DFT results

formula; space group; method; ΔE_f [eV per atom]
kesterite CuZn2InS4; -; r2SCAN; -0.81
Zn4Sn2O7(O3); Imm2; r2SCAN; -1.21
Zr3InC2 MAX phase; -; r2SCAN; -0.92
monoclinic GeSiTe3; P2_1/c; r²SCAN+rVV10; -0.01
orthorhombic Sc11Se12; Cmmm; r2SCAN; -1.87
trigonal Ca2In2Te5; P-3m1; rev-vdW-DF2; -0.87
orthorhombic Sr2Au3Bi; Pmmn; r2SCAN; -0.78
monoclinic Ba3Sb2S7; C2/c; r²SCAN+rVV10; -1.47
trigonal Ba2TeF2; P-3m1; r2SCAN; -3.28
rhombohedral InCr3Re2Se8; R-3m; r2SCAN; -0.28
tetragonal ordered Mg0.5Cd0.5GeP2; I-4; HSE06; -0.28
tetragonal NdNiSiN; P4/nmm; PBEsol; -1.15
tetragonal Ti4TaN5; I4/m; r2SCAN; -1.78
rhombohedral KSbO3; R-3; HSE06+D3; -1.72
tetragonal Cu2AlBSe4; I-4; HSE06; -0.51
cubic La4Sn3; I-43d; HSE06; -0.94